Compound; Space group; Case; Method; Remark; Only stable charge [e]
wurtzite ZnO; P63mc; Ca on Zn's site; DD-RSH-CAM; "a charge may not be stable; a further charge may be stable"; 0.00
2H-MoSe2; P63/mmc; Te on Se's site; DD-RSH-CAM; -; 0.00
ordered Mg0.75Cd0.25Te; P-43m; Be_{Cd} defect, ordered alloy; HSE06; -; 0.00
ordered AlSb0.125As0.875; F-43m; Er_{Al} defect, ordered alloy, 16e site, 4 As neighbours at a mean 2.48 Å; r²SCAN with HSE06 band edges; -; 0.00